{"formula": "interstitial C at the Σ5 (210)[001] symmetric tilt grain boundary in CsCl-type RuAl", "case": "one solute atom per 1.19 nm²", "xc": "DFT (PBEsol)", "remark": "not checked against measurements", "Rice-Wang change in the work of separation per solute atom (negative if embrittling) (solute at its most stable site on either fracture surface) [eV]": -0.54}
{"formula": "amorphous gallium zinc oxide with an atomic Ga:Zn ratio of 5:1", "case": "O atom (neighbours Ga at 1.84 Å (which has 3 O), Ga at 1.87 Å (4 O), Zn at 2.20 Å (5 O), Zn at 2.23 Å (5 O); 2.95 Å from the defect) at an O vacancy (charge +1; the missing O was bonded to 3 Ga; nearest metals Ga at 1.7 Å, Ga at 1.9 Å, Ga at 2.1 Å, Ga at 2.8 Å and Zn at 3.1 Å)", "xc": "HSE06 on r2SCAN geometries", "remark": "not checked against measurements; a learned potential made the glass; this form is never the stable one in HSE06", "isotropic ¹⁷O hyperfine coupling [MHz]": -35.8, "principal ¹⁷O hyperfine value (smallest in size) [MHz]": -24.3, "principal ¹⁷O hyperfine value (middle in size) [MHz]": -24.7, "principal ¹⁷O hyperfine value (largest in size) [MHz]": -58.4}
{"formula": "aqueous Ge-H bond breaking on germanium (GeH(GeH3)2-H cluster) with HF as the etching species", "case": "direct reaction in 1 M etchant without forming an adduct, 3 extra explicit solvent waters", "xc": "ωB97M-V/C-PCM//B3LYP-D4", "remark": "this method missed its lab check", "Gibbs energy of the reactant complex relative to the separated reactants (25 °C) [kJ/mol]": 43.6, "Gibbs energy of the transition state relative to the separated reactants (Ge-F forms, Ge-H breaks and 4 H transfers, 25 °C) [kJ/mol]": 154.7, "Gibbs energy of the product complex relative to the separated reactants (25 °C) [kJ/mol]": 36.4}
{"formula": "gas-phase reaction e + IrCl(CO)3 → Ir(CO)3 + Cl⁺ + 2e", "xc": "CCSD(T)//ωB97X-D3(BJ)", "remark": "not checked against measurements", "thermochemical threshold energy at 0 K [eV]": 16.91}
{"formula": "lanthanum-doped wurtzite AlN (16.7% of cation sites)", "case": "(0001)-oriented film at +1% biaxial strain, single Al40La8N48 special quasirandom structure", "xc": "r2SCAN meta-GGA", "remark": "not checked against measurements", "lattice constant a [Å]": 3.283, "lattice constant c [Å]": 5.165}
{"formula": "rhombohedral GeTe", "case": "Si at the Te position, chemical potentials referenced to the elemental phases", "xc": "HSE06 hybrid DFT", "remark": "not checked against measurements", "formation energy with Fermi level in mid gap [eV]": 1.09, "most stable charge with Fermi level in mid gap [e]": -2, "formation energy with Fermi level at valence band top (charge -2) [eV]": 1.82}
{"formula": "tungstenite (WS2)", "sg": "P6_3/mmc", "case": "Nb at the W position, 2H polytype, at the measured lattice, charge -1, atom: W with 6 S at 2.40 Å, 3.2 Å from the defect", "xc": "r2SCAN meta-GGA", "Bader charge of W (ground state) [e]": 1.33, "change in the Bader charge of W (from the perfect crystal) [e]": -0.03}
{"formula": "single F atom inserted into amorphous TiN", "case": "avg. over cells, w/o ZPE", "xc": "PBEsol on rescaled r2SCAN geometries", "remark": "not checked against measurements; a cell of the glass isn't fully settled; a most stable site has a host atom moved to another place, and a lower one may have been missed; a learned potential made the glass", "solution energy at the most stable site (per atom, from F2 gas) [eV]": -4.14}
{"formula": "low-density a-InGaZnO4 (ρ = 5.24 g/cm³)", "case": "O atom (of those within 4 Å) whose 1s level changes most at an O vacancy (charge 0)", "xc": "LAK with a full core hole on r2SCAN geometries", "remark": "such values missed their lab check; a learned potential made the glass; some sites include a lasting rearrangement of the glass", "centroid of the O K-edge absorption (over 528 to 548 eV, with 1 eV broadening, calibrated to ZnO's measured peak, mean over 17 sites) [eV]": 538.46, "centroid of the O K-edge absorption (over 528 to 548 eV, with 1 eV broadening, calibrated to ZnO's measured peak, lowest of 17 sites) [eV]": 538.03, "centroid of the O K-edge absorption (over 528 to 548 eV, with 1 eV broadening, calibrated to ZnO's measured peak, highest of 17 sites) [eV]": 538.76, "scatter (1σ) of the centroid of the O K-edge absorption (over 17 sites) [eV]": 0.23, "centroid of the O K-edge absorption (over 528 to 548 eV, with 1 eV broadening, calibrated to ZnO's measured peak, mean over the 4 sites where it's bonded to 1 In and 2 Ga) [eV]": 538.53, "centroid of the O K-edge absorption (over 528 to 548 eV, with 1 eV broadening, calibrated to ZnO's measured peak, mean over the 3 sites where it's bonded to 1 In, 1 Ga and 1 Zn) [eV]": 538.41}
{"formula": "amorphous Si3N4 with 4.3 NH2 and 4.3 NH per nm²", "case": "reaction N-H* + HfCp2Cl2 → N-Hf(C5H5)2Cl* + HCl (HfCp2Cl2 = dichlorobis(cyclopentadienyl)hafnium) at a full inhibitor layer of acetic acid (bound by AcOH + NH2* → C2H3O2* + NH3; 4.3 per nm²), less one molecule per cell,, 1.16 nm² cell", "xc": "HSE06-D3(BJ)//r2SCAN+rVV10", "remark": "not checked against measurements; its edge-sharing tetrahedra may be unusually reactive; one patch of a glass that a learned potential made; the slab has a lower form", "transition-state energy (relative to the separated reactants) [eV]": 2.06, "activation barrier (from the adsorbed state) [eV]": 3.17, "shift of the transition-state energy by the inhibitor (inhibited less uninhibited surface, each at its best site) [eV]": 2.26, "reaction energy (from the separated reactants to the separated products) [eV]": 0.92}
{"formula": "monoclinic HfO2(001) on amorphous SiO2", "case": "O vacancy with added 2 H (charge +4; 0.9 Å into the amorphous SiO2 from the interface; nearest its centre are H at 1.0 Å, O at 1.5 Å and O at 1.8 Å) in a stack", "xc": "PBEsol on HSE06 geometries", "remark": "atoms' shifts narrowly missed their lab check; one small model of the interface; includes a wider rearrangement of the stack; atoms move off their sites; the passivant doesn't stay bonded at the defect; the defect has rebonded away from its first site", "initial-state O 1s binding-energy shift caused by the defect (one atom 3.0 Å from the defect's centre) [eV]": 0.99, "initial-state Si 2p binding-energy shift caused by the defect (one atom 3.3 Å from the defect's centre) [eV]": 0.44, "initial-state Si 2p binding-energy shift caused by the defect (one atom 3.4 Å from the defect's centre) [eV]": 1.09, "initial-state O 1s binding-energy shift caused by the defect (one atom 3.4 Å from the defect's centre) [eV]": 0.57, "initial-state O 1s binding-energy shift caused by the defect (one atom 3.6 Å from the defect's centre) [eV]": 3.80, "initial-state Hf 4f binding-energy shift caused by the defect (one atom 3.7 Å from the defect's centre) [eV]": 1.05}
{"formula": "amorphous In-Ga-Zn oxide (In:Ga:Zn = 1:4:1)", "case": "O atom (bonded to 3 Ga; 3.57 Å from the defect) at interstitial H (charge +1; as a hydroxyl; nearest metals In at 2.4 Å, Ga at 2.5 Å, Ga at 2.6 Å, Ga at 2.8 Å and Ga at 3.0 Å)", "xc": "r2SCAN meta-GGA", "remark": "not checked against measurements; a learned potential made the glass; without the cell's charged background, about 0.2 eV higher per unit of positive charge; with the core hole its sign may differ", "initial-state O 1s binding-energy shift (relative to its element's mean in the defect-free film) [eV]": -0.49, "initial-state O 1s binding-energy shift (relative to the same atom without the defect) [eV]": 0.07}